First-principles data

[HISS] LaCuAl3 in Fmm2: calculated band gap Eg = 0.0 eV
[rSCAN] HfV2In4 in I4/mmm (remark: doubtful: it includes the strain energy of another functional's geometry): ΔEf = 0.1 eV per atom